DFT results

freestanding HfO2 membrane with (-111) faces and 6 cation layers, derived from the monoclinic P21/c polymorph, Sm-doped at the slab center, 2 Sm on Hf sites and 1 oxygen vacancy per 44 Å², unpassivated by LDA on r2SCAN+rVV10 geometries (remark: not checked against measurements) → solution energy (taking up bixbyite Sm2O3 and giving off monoclinic HfO2) 0.764 eV per Sm, absolute difference in vacuum-level step between the doped and undoped films 0.57 eV